{"formula": "orthorhombic Ti₉Se₂(010)/cubic LaSn₃(100) stack", "xc": "r²SCAN+rVV10", "separation work [J m-2]": 1.91, "shortest nearest-neighbor distance across the interface [Å]": 2.87, "ΔΦ (Ti₉Se₂ relative to LaSn₃) [eV]": -0.507}
{"formula": "InP₀.₅₆₂₅As₀.₄₃₇₅/InP, (110) orientation, at the in-plane lattice constant of GaP₀.₂₅Sb₀.₇₅", "xc": "HSE06 with spin–orbit coupling", "ΔEc (InP relative to InP0.5625As0.4375) [eV]": 0.134, "ΔEv (InP0.5625As0.4375 relative to InP) [eV]": 0.221, "theoretical band gap Eg of InP0.5625As0.4375 [eV]": 0.898, "theoretical band gap Eg of InP [eV]": 1.25}